compound, case, functional, remark, result
N1 Ti1, manganese substituting for titanium (Mn_Ti), r2SCAN, not checked against measurements, "defect relaxation volume 1.1 Å^3; local moment of the impurity atom 3.9 Bohr magnetons; defect-induced change in total magnetic moment 4.2 Bohr magnetons; rate of change of formation energy with (001) in-plane biaxial tensile strain -31 meV/%; ∂E_form/∂ε for [100] uniaxial loading with free lateral relaxation, tensile strain positive -13 meV/%"
gas-phase dissociative electron attachment e⁻ + Ru(EtCp)Me(CO)2 → Ru(EtCp)Me(CO)⁻ + CO, -, r2SCAN-D4//ωB97X-D3(BJ), not checked against measurements, reaction threshold energy from thermochemistry at 0 K 0.97 eV
bond-breaking step that turns adsorbed CH3C(CH)CH2 into adsorbed CH3C(CH)CH plus hydrogen adatom on Al/Ni-terminated NiAl(110), -, RPBE//rev-vdW-DF2, -, activation energy from the adsorbed reactant 0.67 eV
aqueous SO4²⁻, "singlet; ligand, in any protonation state: sulfate", B3LYP-D4/C-PCM with no outer waters, -, max. harmonic vib. freq. 1027 cm-1